First-principles data

CCHCHCHC* fragmentation step giving CHCHC* + CHC* on an Ru(0001) slab by r2SCAN+rVV10//rev-vdW-DF2 (remark: not checked against measurements) -> ΔE$_{rxn}$ (species adsorbed separately) 0.53 eV
RuAl (space group No. 221), S bound to the Ru vacancy, 7 Ru and 4 Al neighbouring S, after migration of one Al from its own sublattice to that of Ru by DFT (r2SCAN) -> energy quantum of the softest of the three localised sulfur vibrations with the host held fixed 29 meV, S LVM energy (middle of 3 modes, fixed host) 29 meV, highest vibrational mode energy ħω of S (host atoms fixed) 38 meV
Si$_{0.5}$Ge$_{0.5}$(100) 2×1 with a single Cl bonded to each dimer atom, etch step (*Ge)(*Si)SiCl2 + Cl(g) → (*Si)SiCl3 + *Ge• (Cl• breaking the Si-Ge back bond, from the Si side; once the site has reacted with 1 Cl2), 1.22 nm² supercell by rev-vdW-DF2//r2SCAN+rVV10 (remark: r2SCAN+rVV10 missed its lab check on barriers; includes the strain of a crowded layer; its electronic state is in doubt; one random arrangement of the alloy; semilocal DFT tends to lower or remove radicals' barriers; the saddle covers only a later part of the step; the saddle covers only part of the step) -> E$_a$,rev 0.54 eV
reaction SnH(OH)$_2$⁺(g) → SnH(OH)(g) + OH⁺(g) by ωB97M-V//ωB97X-D3(BJ) (remark: not checked against measurements) -> energy change on dissociation at 0 K 7.69 eV
baddeleyite-type HfO$_2$, Vac$_{\mathrm{Hf}}$-W$_{\mathrm{Hf}}$ associate, charge -2, atom: W with 7 O at 1.77 to 2.29 Å, part of the defect by r2SCAN ΔSCF (remark: such values missed their lab check, which had only other elements) -> W 4f core-level shift with respect to W_Hf in the +2 charge state -1.10 eV, initial-state contribution to the W 4f core-level shift relative to substitutional W on the Hf site in charge state +2 -1.23 eV, final-state component of the W 4f CLS (vs. W_Hf with q = +2) 0.13 eV
pair of neutral Tc and Sn atoms in vacuum, pair potential normalized to the Coulomb repulsion of the bare nuclei, lowest electronic state obtained by scalar-relativistic r2SCAN (remark: not checked against measurements; r2SCAN's free Tc atom has a configuration that isn't the lowest in CCSD(T)) -> φ(r = 1.8 Å) 0.000362, φ(r = 2 Å) 2.18e-05, φ(r = 2.2 Å) -0.000146, φ(r = 2.4 Å) -0.000221
H-covered Si(001)-2×1 with rebonded SB steps, reaction GeH4(g) + H* → GeH3* + H2(g) (exchange with a surface group; the molecule's Ge atom gives one of its own H atoms to the leaving group, and takes the surface's) at a surface Si atom that is rebonded to a step, 4.73 nm² supercell by r2SCAN+rVV10 -> d_Ge-Si (new bond, final state) 2.37 Å, d_Ge-H (new bond, final state) 1.53 Å
gas-phase dissociative electron attachment e⁻ + GeMe → Ge⁻ + CH3 by r2SCAN-D4//ωB97X-D3(BJ) (remark: not checked against measurements) -> thermochemical threshold at 0 K 1.06 eV